Computed values

ordered TlI0.25Cl0.75 in Cm, #8 | rVV10 | mean electron mass: 0.31 electron masses
CaO6Sb2Sn in R3, #146 | r2SCAN (remark: doubtful) | mean electron mass: 0.64 electron masses
ordered Ba0.5Sr0.5Al2O4 in P1, #1 | HSE06 | mean electron mass: 0.43 electron masses
ordered Hg0.75Mg0.25S0.5Se0.5 in Cmm2, #35 | HSE06 | mean electron mass: 0.09 electron masses
ordered BeSiP1.5Sb0.5 in C2, #5 | PBEsol+D3(BJ) | mean electron mass: 0.27 electron masses
As3Be4K in P4/mmm, #123 | PBEsol | mean electron mass: 0.39 electron masses
RbAlSi in P-6m2 | optB88-vdW | mean electron mass: 0.28 electron masses
BeS2Zn in P-4m2, #115 | LAK | mean electron mass: 0.44 electron masses
Al3AsP2 in C222, #21 | r2SCAN+SOC | mean electron mass: 0.31 electron masses
BeCd3STe3 in P3m1, #156 | TASK | mean electron mass: 0.20 electron masses
Ca2N4SnZr in P2/m, #10 | HSE12s | mean electron mass: 0.40 electron masses
O8PbSi2Sn in Cmm2, #35 | PBEsol | mean electron mass: 0.22 electron masses
ordered InP0.8Sb0.2 in Imm2, #44 | r2SCAN+D4 | mean electron mass: 0.05 electron masses
ordered In0.5Al0.5P0.25Sb0.75 in Pmm2, #25 | TM | mean electron mass: 0.15 electron masses
B2BaSiTe6 in P1, #1 | HLE17 (remark: doubtful) | mean electron mass: 1.12 electron masses
Rb2K2BeP2 in R-3m | LDA | mean electron mass: 0.28 electron masses